Computed values

Calculations on holes in SrZnOSe (space group P63mc) with HSE06 with spin–orbit coupling yield a Seebeck coefficient at 600 K (doping 1e+18 per cm³) of 568 μV/K, a Seebeck coefficient at 600 K (doping 1e+19 per cm³) of 372 μV/K, a Seebeck coefficient at 600 K (doping 1e+20 per cm³) of 197 μV/K and a Seebeck coefficient at 600 K (doping 1e+21 per cm³) of 86 μV/K.

With HSE06 with spin–orbit coupling, we obtain for holes in BaLa2PdO5 (space group P4/mbm) (remark: The holes are so heavy that they may hop rather than move in bands, which the calculation assumes) a Seebeck coefficient at 600 K (doping 1e+18 per cm³) of 866 μV/K, a Seebeck coefficient at 600 K (doping 1e+19 per cm³) of 668 μV/K, a Seebeck coefficient at 600 K (doping 1e+20 per cm³) of 469 μV/K and a Seebeck coefficient at 600 K (doping 1e+21 per cm³) of 270 μV/K.

With HSE06 hybrid DFT, we obtain for positive charge carriers (holes) in antiperovskite Sm3TlC a Seebeck coefficient at 600 K (doping 1e+18 per cm³) of 17 μV/K, a Seebeck coefficient at 600 K (doping 1e+19 per cm³) of 21 μV/K, a Seebeck coefficient at 600 K (doping 1e+20 per cm³) of 63 μV/K and a Seebeck coefficient at 600 K (doping 1e+21 per cm³) of 113 μV/K.

Calculations on negative charge carriers (e⁻) in Al6(BO3)5F3 (space group P63/m) with r2SCAN with spin–orbit coupling yield a Seebeck coefficient at 600 K (doping 1e+21 per cm³) of -21 μV/K.

With r2SCAN with spin–orbit coupling, we obtain for negative charge carriers (e⁻) in Bi3SeS3 (space group P21/m) (remark: The undoped crystal's own electrons and holes change the coefficient by 10 μV/K or more up to 10²¹ per cm³ at 300 K, up to 10²¹ at 600 K and up to 10²¹ at 900 K, and the second set's often at heavier doping and lower temperature too. Those values, of which some even have their sign reversed, hang on the overlap, and on giving electrons and holes the same relaxation time. r2SCAN can close a real gap. HSE06 gives these bands no gap) a Seebeck coefficient at 600 K (doping 1e+19 per cm³) of -6 μV/K.

With HSE06 with spin–orbit coupling, we obtain for positive charge carriers (holes) in hafnium diphosphide (space group Pnma) a Seebeck coefficient at 600 K (doping 1e+20 per cm³) of 4 μV/K.

Calculations on positive charge carriers (holes) in Lu3BC3 (space group Cmcm) with r2SCAN with spin–orbit coupling (remark: The undoped crystal's own electrons and holes change the coefficient by 10 μV/K or more up to 10²¹ per cm³ at 300 K, up to 10²¹ at 600 K and up to 10²¹ at 900 K, and the second set's often at heavier doping and lower temperature too. Those values, of which some even have their sign reversed, hang on the overlap, and on giving electrons and holes the same relaxation time. r2SCAN can close a real gap) yield a Seebeck coefficient at 600 K (doping 1e+20 per cm³) of -5 μV/K.

Calculations on positive charge carriers (holes) in Ta2PdSe2S4 (space group C2/m) with HSE06 with spin–orbit coupling yield a Seebeck coefficient at 600 K (doping 1e+20 per cm³) of -1 μV/K and a Seebeck coefficient at 600 K (doping 1e+21 per cm³) of 12 μV/K.

Calculations on negative charge carriers (e⁻) in La2SnO2S3 (space group Pnma) with HSE06 with spin–orbit coupling yield a Seebeck coefficient at 600 K (doping 1e+18 per cm³) of -518 μV/K, a Seebeck coefficient at 600 K (doping 1e+19 per cm³) of -323 μV/K, a Seebeck coefficient at 600 K (doping 1e+20 per cm³) of -150 μV/K and a Seebeck coefficient at 600 K (doping 1e+21 per cm³) of -93 μV/K.

Calculations on positive charge carriers (holes) in CsCu2Cl3 (space group Cmcm) with HSE06 with spin–orbit coupling (remark: The holes are so heavy that they may hop rather than move in bands, which the calculation assumes) yield a Seebeck coefficient at 600 K (doping 1e+18 per cm³) of 831 μV/K, a Seebeck coefficient at 600 K (doping 1e+19 per cm³) of 632 μV/K, a Seebeck coefficient at 600 K (doping 1e+20 per cm³) of 435 μV/K and a Seebeck coefficient at 600 K (doping 1e+21 per cm³) of 242 μV/K.

With r2SCAN with spin–orbit coupling, we obtain for positive charge carriers (holes) in 3R-tantalum carbosulfide (space group R-3m) (remark: The undoped crystal's own electrons and holes change the coefficient by 10 μV/K or more up to 10²¹ per cm³ at 300 K, up to 10²¹ at 600 K and up to 10²¹ at 900 K, and the second set's often at heavier doping and lower temperature too. Those values, of which some even have their sign reversed, hang on the overlap, and on giving electrons and holes the same relaxation time. r2SCAN can close a real gap) a Seebeck coefficient at 600 K (doping 1e+19 per cm³) of -17 μV/K.

Calculations on negative charge carriers (e⁻) in Sr3SbN (space group P63/mmc) with HSE06 with spin–orbit coupling yield a Seebeck coefficient at 600 K (doping 1e+18 per cm³) of -580 μV/K, a Seebeck coefficient at 600 K (doping 1e+19 per cm³) of -384 μV/K, a Seebeck coefficient at 600 K (doping 1e+20 per cm³) of -198 μV/K and a Seebeck coefficient at 600 K (doping 1e+21 per cm³) of -60 μV/K.

With HSE06 with spin–orbit coupling, we obtain for positive charge carriers (holes) in Ba3Bi2O8 (space group R-3m) a Seebeck coefficient at 600 K (doping 1e+18 per cm³) of 700 μV/K, a Seebeck coefficient at 600 K (doping 1e+19 per cm³) of 502 μV/K, a Seebeck coefficient at 600 K (doping 1e+20 per cm³) of 311 μV/K and a Seebeck coefficient at 600 K (doping 1e+21 per cm³) of 154 μV/K.

Calculations on holes in AgCu(BF4)2 (space group P-3m1) with r2SCAN with spin–orbit coupling (remark: The undoped crystal's own electrons and holes change the coefficient by 10 μV/K or more up to 10¹⁹ per cm³ at 600 K and up to 10²⁰ at 900 K, and the second set's often at heavier doping and lower temperature too. Those values, of which some even have their sign reversed, hang on the gap, and on giving electrons and holes the same relaxation time. r2SCAN usually makes a gap too narrow. HSE06 gives these bands a gap of 3.28 eV; The holes are so heavy that they may hop rather than move in bands, which the calculation assumes) yield a Seebeck coefficient at 600 K (doping 1e+18 per cm³) of -168 μV/K.

Calculations on positive charge carriers (holes) in SrCa2Te3 (space group P-3m1) with HSE06 with spin–orbit coupling yield a Seebeck coefficient at 600 K (doping 1e+21 per cm³) of 43 μV/K.

With HSE06 with spin–orbit coupling, we obtain for positive charge carriers (holes) in beta-gallium(II) selenide (space group P63/mmc) a Seebeck coefficient at 600 K (doping 1e+21 per cm³) of 42 μV/K.